* a regular Zn-O bond near the interface of amorphous Al2O3 on amorphous InGaZn4O7, 0.1 Å into the amorphous InGaZn4O7 from interface 2, total charge 0, reaction: Zn-O + H2O → Zn-OH + H-O: RPBE (remark: one path at one site in one model; the bonds that change differ from those named; an end point may not be fully relaxed; more than one step, with one saddle converged; not checked against measurements) energy of the transition state with respect to the neutral site plus free H2O 2.72 eV
* regular Al-Sn bond near the interface of amorphous Al2O3 on SnO(001), 0.7 Å into the SnO from interface 1, total charge 0, reaction: Al-Sn + H2O → Al-OH + H-Sn: r²SCAN+rVV10 (remark: one path at one site in one model; an end point may not be fully relaxed; not checked against measurements) energy of the transition state with respect to the neutral site plus free H2O 1.44 eV, relative energy of the final state (zero: separated neutral site and H2O gas molecule) -0.07 eV